Crystal & Space group & System & Theory & Remark & Q (V_Ta mechanism, equilibrium, Ta-rich, from the most stable site) [eV] & Activation energy for C-vacancy-mediated diffusion at equilibrium under Ta-rich conditions, referenced to the most stable site [eV] & Activation energy for Ta-vacancy-mediated diffusion at equilibrium under C-rich conditions, referenced to the most stable site [eV] & Q (V_C mechanism, equilibrium, C-rich, from the most stable site) [eV] \\
\hline
cubic tantalum(IV) carbide & Fm-3m & Cu impurity, rich limits set by the pure elements or spontaneous vacancies, ignoring other compounds & PBEsol on r2SCAN geometries & the same calculation in r2SCAN missed its lab check & 8.31 & 2.82 & 7.20 & 3.44 \\